{"compound": "InGaZnO4 (amorphous)", "system": "Zn atom (neighbours O at 1.90, 1.93, 1.98 and 2.03 Å; nearest metal Ga at 2.99 Å; 2.45 Å from the defect) at interstitial H (charge +1; as a hydroxyl; nearest metals Ga at 2.3 Å, Zn at 2.5 Å, Zn at 2.5 Å, In at 2.6 Å and Zn at 2.7 Å)", "method": "HSE06 on r2SCAN geometries", "remark": "such values missed their lab check; a learned potential made the glass", "QCC C_Q for Zn-67 [MHz]": 20.9, "electric field gradient asymmetry parameter": 0.35}
{"compound": "amorphous Ga-Zn oxide (Ga:Zn = 1:2)", "system": "Zn atom (bonded to 4 O; 3.89 Å from the defect) at an O vacancy (charge 0; the missing O was bonded to 2 Ga and 1 Zn; nearest metals Ga at 1.5 Å, Ga at 1.6 Å, Zn at 2.0 Å, Zn at 2.7 Å and Zn at 3.6 Å)", "method": "HSE06 on r2SCAN geometries", "remark": "such values missed their lab check; a learned potential made the glass", "QCC C_Q for Zn-67 [MHz]": 12.4}